{"compound": "HfSc3Ge4Sb4", "space_group": "I4mm", "method": "PET-OMAD-S (machine-learned potential)", "formation energy [eV atom⁻¹]": -0.6}
{"compound": "tetragonal CoFe2NiSn4Zr4", "space_group": "P4", "method": "DFT-r2SCAN", "remark": "doubtful: it includes the strain energy of another functional's geometry", "formation energy [eV atom⁻¹]": -0.3}
{"compound": "NbS", "space_group": "P-3m1", "method": "DFT-r2SCAN", "DOS near EF (about ±0.4 eV) [states/eV per atom]": 0.582}
{"compound": "monoclinic Ga2AlAs3 (gallium aluminum arsenide)", "space_group": "Cc", "system": "(010) slab, d_slab = 3.5 Å", "method": "HLE16", "valence band maximum below the vacuum level [eV]": 6.7}
{"compound": "trigonal Au-Cu-Sn-Bi compound AuCu3Sn2Bi2", "space_group": "P3m1", "method": "PET-OMat-S (machine-learned potential)", "formation energy [eV atom⁻¹]": 0.0}
{"compound": "tetragonal Ba-Ca compound BaCa", "space_group": "P4/nmm", "system": "(110) slab, d_slab = 9.9 Å", "method": "DFT-PBEsol", "computed energy band gap [eV]": 0.0}
{"compound": "cubic Zr-Nb-Mn compound ZrNbMn2", "space_group": "Fm-3m", "system": "tantalum incorporated on the niobium sublattice, site fraction 1/8", "method": "DFT-PBEsol", "remark": "doubtful", "M_tot per cell [μB]": 3.135}
{"compound": "tetragonal NSc3Si", "space_group": "P4/mbm", "system": "(100) slab, d_slab = 6.0 Å", "method": "DFT-HSE06", "electron work function [eV]": 2.6}